Simulation summary

Formula	Symmetry	Theory	Mean atomic volume [A^3/atom]
CsHg$_{2}$Pb$_{4}$	Cmmm, #65	r2SCAN+rVV10	33